Computed values

formula  space group  system  functional  remark  result
Cl + Rb system (two neutral atoms in free space)  -  lowest electronic state found, spin-unrestricted  scalar-relativistic Hartree-Fock  unlike r2SCAN's  Nα − Nβ at R = 0.45 Å 2
PdAl  P213  off-center N on Pd's site  GGA-PBEsol  not checked against measurements; a host atom left its site as it relaxed  formation energy above that of the most favorable N site, at the Pd-rich extreme where the formation energy of a native defect falls to zero 1.35 eV; formation energy above that of the most favorable N site, at the Al-rich extreme where the formation energy of a native defect falls to zero 0.00 eV; relative formation energy of N (most stable site = 0) at chemical potentials midway between the two limits 0.55 eV
amorphous In-Ga oxide (In:Ga = 1:1)  -  nearest metal to an H on metal at an O vacancy holding one H (charge +1)  LAK on r2SCAN geometries  such values missed their lab check, which had only other elements; a learned potential made the glass; some sites include a lasting rearrangement of the glass  average magnitude of C_Q = e²qQ/h for ¹¹⁵In over 4 sites where the species is In 238 MHz; ¹¹⁵In C_Q magnitude (min. of 4 In sites) 203 MHz; largest ¹¹⁵In NMR quadrupolar coupling magnitude C_Q among 4 sites where the atom in question is indium 282 MHz; standard deviation (1σ) of the magnitude of the ¹¹⁵In quadrupolar coupling constant C_Q over 4 In sites 35 MHz
AlMe2(OiPr) adsorbed on bare cubic TaN(100), distorted  -  coverage 0.65 per nm², intact  vdW-DF2  the same calculation in r2SCAN+rVV10 missed its lab check; the thin slab distorts; counts from the monomer, though the vapour can be largely dimers; the surface is metastable, as it has a lower form  E_ads (negative for stable adsorption) -2.51 eV
decomposition of surface-bound HCOOH to surface-bound CHOH and O on Rh(111) with 6.0 coadsorbed CO per nm²  -  1.01 nm² cell  harmonic transition-state theory on optB88-vdW//rev-vdW-DF2  the same calculation in rev-vdW-DF2 missed its lab check on clean surfaces' barriers  200 °C forward rate constant, log10(k/s⁻¹) -2.1; 300 °C forward rate constant, log10(k/s⁻¹) 0.2; 400 °C forward rate constant, log10(k/s⁻¹) 1.9; log10 of the reverse reaction rate per site in s⁻¹ at unit coverages and 300 °C 6.9; base-10 logarithm of the reaction probability per incident gas molecule at 300 °C, if not blocked by the layer -7.2
the reaction Mo(CH3)Cl2* → Mo(CH3)Cl* + Cl* on Mo(110)  -  -  r2SCAN+rVV10//rev-vdW-DF2  the same calculation in rev-vdW-DF2 missed its lab check  barrier height from the adsorbed reactant to the transition state 0.14 eV
an O vacancy with added NH near the interface of amorphous Al2O3 on amorphous InGaZnO4  -  1.5 Å into the amorphous InGaZnO4 from interface 1  HISS  one site in one model; the carrier is trapped on other atoms nearby; not checked against measurements  NH binding energy (positive = bound) vs. the free radical, charge state +1 before and after 3.46 eV; NH binding energy (positive = bound) vs. the free radical, charge state 0 before and after 5.00 eV; NH binding energy referenced to the isolated radical (EF at the conduction band edge EC of amorphous InGaZnO4, positive if favorable) 5.00 eV
Ba-alloyed SrTiO3 perovskite with 4 Ba on the Sr sublattice per 8 formula units  -  one quasi-random cell, (001) film clamped to the lattice of SrMoO3, space group Cc, pseudocubic axes a ≤ b  r2SCAN+rVV10  not checked against measurements; for one orientation of the dopants  cell parameter a 3.961 angstrom; unit-cell edge length b 3.961 angstrom; unit-cell dimension c 3.937 angstrom; V_cell/Z 61.77 Å³; average inter-octahedral bond angle at the shared anions 173.9 °; maximum angular distortion of the unit cell from 90° 0.1 °
an adlayer of CH3CH(CH2)CH3 on Al-terminated Al3Ti(110)  -  1.4 nm² cell  RPBE//rev-vdW-DF2  not checked against measurements; lies above a mixture of thinner and denser layers in rev-vdW-DF2  adsorbate formation energy averaged over the layer, 1.4 nm⁻², with chemical potentials set by CH4(g) and H2(g) 3.39 eV; adsorbate formation energy averaged over the layer, 2.1 nm⁻², with chemical potentials set by CH4(g) and H2(g) 3.42 eV
gaseous IrH  -  name: iridium monohydride  B2GP-PLYP-D3(BJ)//ωB97X-D3(BJ)  the singlet is spin-contaminated, so the true gap is probably about twice this  E(singlet) − E(triplet) 0.26 eV
unsupported (-111) nanosheet comprising 5 cationic layers of m-HfO2 (P21/c)  -  with 5 H2O taken up on each face per 44 Å² cell  r2SCAN on r2SCAN+rVV10 geometries  not checked against measurements  ΔE vs. bulk m-phase (P21/c) and free H2O at 0 K -187.2 meV per cation
diamond cubic Si  Fd-3m  Al on Si's site next to Pt on Si's site, charge 0, spin 1/2, about C1 symmetry, nucleus: Si with 4 Si at 2.35 to 2.36 Å, 3.78 Å from the atom with the most spin  PBEsol on HSE06 geometries  -  N↑ − N↓ in the atom's Voronoi cell 0.025 electrons
W  Im-3m, No. 229  (5 5 -2)-oriented surface, unreconstructed, vicinal to (110)  RPBE on rescaled PBEsol geometries  not checked against measurements  E_vac − EF 4.21 eV
a bilayer of α-In2Se3 (fourfold side up) on α-In2Se3 (fourfold side down) sliding from AbBcA BaCcB to AbBcA CbAaC stacking  -  at -1% biaxial strain, sites lettered from the bottom, anions in capitals  r2SCAN+rVV10  this method missed its lab check; a layer's own planes slip at some shifts, so it may keep its form only by symmetry  width of a shear stacking boundary according to the Frenkel-Kontorova model 3.61 nm
P adatom on free-standing monolayer 2H-WSe2  -  -  rev-vdW-DF2  -  preferred charge state when the Fermi level lies at the middle of the band gap 0.00 e
2H-WS2  -  H-C pair (H_i–C_S), 2H polytype, at the measured lattice, charge -1, atom: C with 1 H at 1.09 Å and 3 W at 2.11 Å, part of the defect  r2SCAN ΔSCF  such values missed their lab check  C 1s core-level shift with respect to C_S in the -2 charge state 1.18 eV; initial-state contribution to the C 1s core-level shift relative to substitutional C on the S site in charge state -2 0.72 eV; final-state relaxation contribution to the C 1s BE shift (reference: C on the S sublattice at charge -2) 0.46 eV
ferroelectric orthorhombic ZrO2  -  Mg on the Zr site (Mg_Zr)  r²SCAN  -  d_min(Mg–O), q = 0 1.97 angstrom; Mg off-site displacement, q = 0 0.31 angstrom
reaction Al(Me-amd)(C2H5)2* → Al(C2H5)2* + Me-amd* on Al-terminated θ-CuAl2(001)  -  Me-amd: N,N'-dimethylacetamidinate  r2SCAN+rVV10//rev-vdW-DF2  the same calculation in rev-vdW-DF2 missed its lab check; a lower path, on which other bonds change too, may exist; DFT didn't follow the whole path  barrier height from the adsorbed reactant to the transition state 1.60 eV; transition-state energy relative to the gas-phase reactant -0.40 eV
Co + Os system (two neutral atoms in free space)  -  lowest electronic state found, relative to the separate atoms  scalar-relativistic Hartree-Fock  not checked against measurements; lacks spin-orbit coupling, which matters here  interaction potential at an internuclear distance of 1.6 Å 12.22 eV; interaction potential at an internuclear distance of 1.8 Å 5.236 eV; interaction potential at an internuclear distance of 2 Å 2.007 eV
N on O's site in amorphous In-Ga-Zn oxide (In:Ga:Zn = 2:1:1)  -  charge -1, as a nitride ion, with N bonded to Zn at 1.91 Å, In at 2.12 Å, In at 2.14 Å, In at 2.15 Å  r²SCAN  a learned potential made the glass  largest harmonic vibrational wavenumber with only the defect atoms free to move 629 1/cm; Bader charge of that N -1.53 e
β-Ga2O3  C2/m, No. 12  Pt at an interstitial site (Pt_i), in the lowest form on its migration path  r²SCAN  a rival form or path lies close; not checked against measurements  relaxation volume at charge +2, Fermi level at the top of the valence band 18.6 Å³; Ω_rel for q = +2 with EF at the conduction-band minimum 33.0 Å³
amorphous gallium zinc oxide with an atomic Ga:Zn ratio of 1:5  -  O atom (bonded to 4 Zn; 3.94 Å from the defect) at interstitial H (charge -1; as H on metal; nearest metals Zn at 1.6 Å, Zn at 1.7 Å, Zn at 3.2 Å, Zn at 3.2 Å and Zn at 3.2 Å)  HSE06 on r2SCAN geometries  such values missed their lab check; a learned potential made the glass; usually not the lowest form at this charge  nuclear quadrupole coupling constant C_Q of ¹⁷O 2.90 MHz
F2 adsorbed on a free sheet of graphene  -  coverage 0.77 per nm², intact  rev-vdW-DF2//r2SCAN+rVV10  not checked against measurements; at best metastable, as a reacted form is lower in r2SCAN+rVV10  E_ads (negative for stable adsorption) -0.43 eV
V_O near the interface of orthorhombic Hf0.5Zr0.5O2 with its (100) face on amorphous SiO2  -  1.8 Å into the orthorhombic Hf0.5Zr0.5O2 from interface 2, at a site bonded to 1 Hf + 2 Zr, Fermi level at the VBM of orthorhombic Hf0.5Zr0.5O2, against O2 molecules  r²SCAN  one site in one model; not checked against measurements  ΔHf (q = +1) 3.42 eV; ΔHf (q = 0) 6.71 eV; ΔHf (q = -1) 10.86 eV; ΔHf (q = -2) 14.96 eV
surface reaction SiH2F_ads → SiH2_ads + F_ads on CoSi(100), Co/Si termination  -  -  harmonic transition-state theory on r2SCAN+rVV10//rev-vdW-DF2  the same calculation in rev-vdW-DF2 missed its lab check on barriers; the slab's lower magnetic state isn't used  200 °C forward rate constant, log10(k/s⁻¹) 7.1; 300 °C forward rate constant, log10(k/s⁻¹) 8.1; 400 °C forward rate constant, log10(k/s⁻¹) 8.7; log10 of the reverse reaction rate per site in s⁻¹ at unit coverages and 300 °C 10.4
bare Ru(0001) surface  -  reaction [C5H6O2]H* + Ru(EtCp)(dmpd) → [C5H6O2]Ru(EtCp)* + Hdmpd (Ru(EtCp)(dmpd) = (2,4-dimethylpentadienyl)(ethylcyclopentadienyl)ruthenium) at a full inhibitor layer of acetylacetone (enol) (bound by Hacac → C5H7O2* + ½ H2; 2.5 per nm²), 1.57 nm² cell  optB88-vdW//r2SCAN+rVV10  not checked against measurements; the top may be a constrained point on the way into the layer  transition-state energy relative to the separated reactants 0.96 eV
a 6-atom Ta cluster on Al(111)  -  -  r2SCAN+rVV10  this method missed its lab check; reactions weren't searched for, so a lower one may exist  energy of the surface-bond-breaking configuration relative to the lowest-energy intact configuration -5.91 eV
gas-phase dissociation Mo(MeCp)(CO) → Mo(CO) + MeCp  -  -  B2GP-PLYP-D3(BJ)//ωB97X-D3(BJ)  not checked against measurements; a ground state's spin is unsure; spin-contaminated  ΔE_diss(0 K) 4.55 eV
gas-phase reaction YCp2I → YCp2 + I  -  -  r2SCAN-D4//PBE0-D3(BJ)  not checked against measurements  bond-breaking enthalpy at 298 K 395.8 kJ mol⁻¹
cleavage of hydrogen from surface-bound SiH3, with SiH2 and H both staying adsorbed, on tetragonal MoSi2(112) terminated by silicon  -  -  r2SCAN+rVV10//rev-vdW-DF2  not checked against measurements  reaction energy relative to isolated adsorbed species, without coadsorbate interactions -0.47 eV
InGaZnO4 (indium gallium zinc oxide)  P2/m, No. 10  P on the O site (P_O), with its cations ordered, on the O site with 3 In + 1 Zn neighbours at a mean 2.12 Å, net spin 0 μB at charge +7 and 1 μB at charge +6, in a metastable form at charge +7  r²SCAN  it has rearranged away from the named sites; one charge is never the lowest (negative U); an unsure charge correction; one charge would lose its carrier to a band; from an extrapolated curve; such values missed their lab check  E(q = +6, Req of q = +7) − E(q = +6, Req of q = +6) 1.47 eV
clean (0001)-oriented α-Al2O3 slab  -  ligand transfer O* + CF4 → O-CF3* + F*, which hands F to a top Al atom (originally bonded to 3 O), 1.37 nm² cell  HSE06-D3(BJ)//r2SCAN+rVV10  not checked against measurements; other bonds change too  energy barrier for the back reaction 3.79 eV